DFT results

HSE06+D3 predicts that Xe [Im-3m] has a volume per atom of 73.0 A^3/atom.

HSE06 hybrid DFT predicts that PbBiSe2F [P4/nmm] has a ΔH_f of -1.02 eV atom⁻¹.

DFT-LDA predicts that TiNiGe [P-62m] ((10-10) in-plane biaxial strain of +0.8%) has an average DOS within approximately ±0.2 eV of the Fermi level of 0.712 states/eV per atom.

optPBE-vdW gives RuCo2PdNi4 [P-4m2] a calculated electronic band gap of 0.00 eV.